HSE06 (partly with r2SCAN force constants) + T-matrix and Boltzmann transport predicts that a Si interstitial (Si_i) in cubic InP in #216 (+2 charge state, 1 × 10²⁰ defects per cm³, excluding phonon scattering by free carriers) (remark: the same calculation in r2SCAN missed its lab check on dopants that give free carriers; the defect's scattering is probably a little low) has a κ_ph at T = 200 K of 41.2 W/mK, a κ_ph at T = 400 K of 22.7 W/mK and a κ_ph at T = 600 K of 16.0 W/mK. HSE06 (partly with r2SCAN force constants) + T-matrix and Boltzmann transport gives O on N's site in BN in F-43m (charge +1, no free-carrier scattering, 1e20 defects/cm³) (remark: the same calculation in r2SCAN missed its lab check on dopants that give free carriers; the defect's scattering is probably a little low) a κ_ph at T = 200 K of 1520 W/mK, a κ_ph at T = 400 K of 533 W/mK and a κ_ph at T = 600 K of 386 W/mK. PBEsol (partly with r2SCAN force constants) + T-matrix and Boltzmann transport predicts that interstitial P in wurtzite AlN in P63mc (charge -1, no free-carrier scattering, 1e20 defects/cm³, averaged over directions) (remark: the same calculation in r2SCAN missed its lab check on dopants that give free carriers; the defect's scattering is probably a little low) has a κ_ph at T = 200 K of 102 W/mK, a κ_ph at T = 400 K of 69.0 W/mK and a κ_ph at T = 600 K of 53.6 W/mK. PBEsol (partly with r2SCAN force constants) + T-matrix and Boltzmann transport predicts that a Sb-on-In substitution (Sb_In) in zinc-blende InAs in #216 (+2 charge state, 1 × 10²⁰ defects per cm³, excluding phonon scattering by free carriers) (remark: the same calculation in r2SCAN missed its lab check on dopants that give free carriers; the defect's scattering is probably a little low; the host's gap nearly or wholly closes in this functional) has a κ_ph at T = 200 K of 25.3 W/mK, a κ_ph at T = 400 K of 11.8 W/mK and a κ_ph at T = 600 K of 7.39 W/mK. r2SCAN + T-matrix and Boltzmann transport predicts that a Fe-on-Zn substitution (Fe_Zn) in GaInZnO4 in #160 (ordered approximant, 1e20 defects/cc, each with charge +1 and 5 unpaired e⁻, excl. free-carrier scattering, directional avg.) (remark: this method missed its lab check on dopants that give free carriers; the defect's scattering is probably a little low; leaves out scattering by the defect's spin or reorientation; the real, disordered material conducts heat much less well) has a κ_ph at T = 200 K of 40.8 W/mK, a κ_ph at T = 400 K of 16.7 W/mK and a κ_ph at T = 600 K of 10.6 W/mK. HSE06 (partly with r2SCAN force constants) + T-matrix and Boltzmann transport gives a Cu-on-Al substitution (Cu_Al) in zinc-blende AlSb (-2 charge state, 1 × 10²⁰ defects per cm³, excluding phonon scattering by free carriers) (remark: the same calculation in r2SCAN missed its lab check on dopants that give free carriers; the defect's scattering is probably a little low) a κ_ph at T = 200 K of 50.1 W/mK, a κ_ph at T = 400 K of 28.2 W/mK and a κ_ph at T = 600 K of 19.5 W/mK. PBEsol (partly with r2SCAN force constants) + T-matrix and Boltzmann transport gives a P-on-O substitution (P_O) in monoclinic HfO2 in #14 (mean over crystal directions, 1×10²⁰ cm⁻³ defects of net charge +5, phosphorus displaced on relaxation to a quasi-interstitial position by the empty threefold oxygen site, scattering by free electrons and holes omitted) (remark: the same calculation in r2SCAN missed its lab check on dopants that give free carriers; the defect's scattering is probably a little low; the host's anharmonic force constants fit less well than usual) a κ_ph at T = 200 K of 11.9 W/mK, a κ_ph at T = 400 K of 6.98 W/mK and a κ_ph at T = 600 K of 5.15 W/mK. r2SCAN + T-matrix and Boltzmann transport gives a Ca-on-C substitution (Ca_C) in 3C-SiC in #216 (charge state +3, 1 unpaired electron, off-center Ca, free-carrier scattering neglected, defect concentration 1×10²⁰ cm⁻³) (remark: this method missed its lab check on dopants that give free carriers; the defect's scattering is probably a little low; leaves out scattering by the defect's spin or reorientation; may not be converged in the phonon mesh) a κ_ph at T = 200 K of 250 W/mK, a κ_ph at T = 400 K of 148 W/mK and a κ_ph at T = 600 K of 109 W/mK. PBEsol (partly with r2SCAN force constants) + T-matrix and Boltzmann transport predicts that H on O's site in bixbyite In2O3 in Ia-3 (charge +1, no free-carrier scattering, 1e20 defects/cm³) (remark: the same calculation in r2SCAN missed its lab check on dopants that give free carriers; the defect's scattering is probably a little low; rough, as an atom is too loosely held to be harmonic) has a κ_ph at T = 200 K of 14.9 W/mK, a κ_ph at T = 400 K of 7.62 W/mK and a κ_ph at T = 600 K of 5.37 W/mK. PBEsol (partly with r2SCAN force constants) + T-matrix and Boltzmann transport predicts that F on As's site in cubic BAs in F-43m (charge -1, 1 unpaired electron, F relaxed off the site, no free-carrier scattering, 1e20 defects/cm³) (remark: the same calculation in r2SCAN missed its lab check on dopants that give free carriers; leaves out scattering by the defect's spin or reorientation) has a κ_ph at T = 200 K of 125 W/mK, a κ_ph at T = 400 K of 79.0 W/mK and a κ_ph at T = 600 K of 63.6 W/mK. r2SCAN + T-matrix and Boltzmann transport predicts that V_In in wurtzite InN in #186 (charge state -3, free-carrier scattering neglected, defect concentration 1 × 10²⁰ cm⁻³, directionally averaged) (remark: this method missed its lab check on dopants that give free carriers; the defect's scattering is probably a little low; a lower structure may have been missed; this charge state may not be the stable one) has a κ_ph at T = 200 K of 42.5 W/mK, a κ_ph at T = 400 K of 27.3 W/mK and a κ_ph at T = 600 K of 20.9 W/mK. HSE06 (partly with r2SCAN force constants) + T-matrix and Boltzmann transport predicts that a F-on-N substitution (F_N) in hexagonal GaN (direction-averaged, neutral vacancy-interstitial-type complex with fluorine off-center, concentration 1x10^20 cm^-3) (remark: the same calculation in r2SCAN missed its lab check; rough, as an atom is too loosely held to be harmonic) has a κ_ph at T = 200 K of 103 W/mK, a κ_ph at T = 400 K of 64.9 W/mK and a κ_ph at T = 600 K of 49.6 W/mK. PBEsol (partly with r2SCAN force constants) + T-matrix and Boltzmann transport predicts that a C-on-Ga substitution (C_Ga) in zinc-blende GaSb in #216 (+1 charge state, 1 × 10²⁰ defects per cm³, excluding phonon scattering by free carriers) (remark: the same calculation in r2SCAN missed its lab check on dopants that give free carriers; the defect's scattering is probably a little low; the host's gap nearly or wholly closes in this functional; sensitive to a small gap between the defect's levels) has a κ_ph at T = 200 K of 30.2 W/mK, a κ_ph at T = 400 K of 15.4 W/mK and a κ_ph at T = 600 K of 9.91 W/mK. HSE06 (partly with r2SCAN force constants) + T-matrix and Boltzmann transport predicts that a Sb-on-Ga substitution (Sb_Ga) in alpha-Ga2O3 (neutral defects, 1 × 10²⁰ cm⁻³, directionally averaged) (remark: the same calculation in r2SCAN missed its lab check) has a κ_ph at T = 200 K of 19.5 W/mK, a κ_ph at T = 400 K of 9.43 W/mK and a κ_ph at T = 600 K of 6.42 W/mK. PBEsol (partly with r2SCAN force constants) + T-matrix and Boltzmann transport gives a substitutional Cl dopant (Cl_C) in C in #227 (+1 charge state, 1 × 10²⁰ defects per cm³, excluding phonon scattering by free carriers) (remark: the same calculation in r2SCAN missed its lab check on dopants that give free carriers; from a small supercell, whose images affect the defect strongly; the force constants are rough) a κ_ph at T = 200 K of 822 W/mK, a κ_ph at T = 400 K of 394 W/mK and a κ_ph at T = 600 K of 347 W/mK. r2SCAN + T-matrix and Boltzmann transport gives In on Si's site in diamond cubic Si in Fd-3m (charge -1, no free-carrier scattering, 1e20 defects/cm³) (remark: this method missed its lab check on dopants that give free carriers) a κ_ph at T = 200 K of 102 W/mK, a κ_ph at T = 400 K of 58.1 W/mK and a κ_ph at T = 600 K of 41.6 W/mK. r2SCAN + T-matrix and Boltzmann transport gives a La-on-Si substitution (La_Si) in beta-Si3N4 (defect charge -1, off-center La resembling an interstitial next to a vacancy, scattering by free carriers excluded, 1e20 defects per cm³, mean over crystal directions) (remark: this method missed its lab check on dopants that give free carriers; the defect's scattering is probably a little low; this method makes the pure crystal's conductivity far too high) a κ_ph at T = 200 K of 69.9 W/mK, a κ_ph at T = 400 K of 46.9 W/mK and a κ_ph at T = 600 K of 36.8 W/mK. r2SCAN + T-matrix and Boltzmann transport gives a Mn-on-Al substitution (Mn_Al) in sapphire (Al2O3) (isotropic average, defect density 1e20 cm-3, -1 charge state, 5 unpaired spins, electron-phonon scattering not included) (remark: this method missed its lab check on dopants that give free carriers; the defect's scattering is probably a little low; leaves out scattering by the defect's spin or reorientation) a κ_ph at T = 200 K of 55.7 W/mK, a κ_ph at T = 400 K of 23.3 W/mK and a κ_ph at T = 600 K of 15.5 W/mK. r2SCAN + T-matrix and Boltzmann transport predicts that a Mo-on-Ga substitution (Mo_Ga) in 3C-GaP (defect charge +1, spin moment 2 μ_B, concentration 1·10²⁰ cm⁻³, neglecting scattering by free electrons and holes) (remark: this method missed its lab check on dopants that give free carriers; the defect's scattering is probably a little low; leaves out scattering by the defect's spin or reorientation) has a κ_ph at T = 200 K of 94.0 W/mK, a κ_ph at T = 400 K of 49.6 W/mK and a κ_ph at T = 600 K of 33.3 W/mK. r2SCAN + T-matrix and Boltzmann transport gives a Sn-on-Al substitution (Sn_Al) in zinc-blende AlAs (+1 charge state, 1 × 10²⁰ defects per cm³, excluding phonon scattering by free carriers) (remark: this method missed its lab check on dopants that give free carriers; the defect's scattering is probably a little low) a κ_ph at T = 200 K of 53.6 W/mK, a κ_ph at T = 400 K of 31.5 W/mK and a κ_ph at T = 600 K of 22.5 W/mK. r2SCAN + T-matrix and Boltzmann transport gives a H interstitial (H_i) in zinc-blende Ge0.5Si0.5 in #216 (ordered approximant, net defect charge -1 e, 1×10²⁶ defects/m³, e-ph scattering omitted) (remark: this method missed its lab check on dopants that give free carriers; the real, disordered material conducts heat much less well) a κ_ph at T = 200 K of 116 W/mK, a κ_ph at T = 400 K of 64.2 W/mK and a κ_ph at T = 600 K of 45.4 W/mK. r2SCAN + T-matrix and Boltzmann transport gives a P-on-Ge substitution (P_Ge) in argutite (GeO2) (charge state +1, free-carrier scattering neglected, defect concentration 1 × 10²⁰ cm⁻³, directionally averaged) (remark: this method missed its lab check on dopants that give free carriers; the defect's scattering is probably a little low) a κ_ph at T = 200 K of 78.1 W/mK, a κ_ph at T = 400 K of 33.7 W/mK and a κ_ph at T = 600 K of 21.6 W/mK. PBEsol (partly with r2SCAN force constants) + T-matrix and Boltzmann transport predicts that Te on Ge's site in diamond-cubic Ge in Fd-3m (charge +2, no free-carrier scattering, 1e20 defects/cm³) (remark: the same calculation in r2SCAN missed its lab check on dopants that give free carriers; from a small supercell, whose images affect the defect strongly; the host's gap nearly or wholly closes in this functional) has a κ_ph at T = 200 K of 54.5 W/mK, a κ_ph at T = 400 K of 28.3 W/mK and a κ_ph at T = 600 K of 18.8 W/mK. PBEsol (partly with r2SCAN force constants) + T-matrix and Boltzmann transport predicts that a Ta-on-B substitution (Ta_B) in zinc-blende BP (1×10²⁰ cm⁻³ defects in the +2 charge state, Ta displaced from the lattice site on relaxation, without phonon–carrier scattering) (remark: the same calculation in r2SCAN missed its lab check on dopants that give free carriers; from a small supercell, whose images affect the defect strongly) has a κ_ph at T = 200 K of 133 W/mK, a κ_ph at T = 400 K of 80.4 W/mK and a κ_ph at T = 600 K of 62.8 W/mK.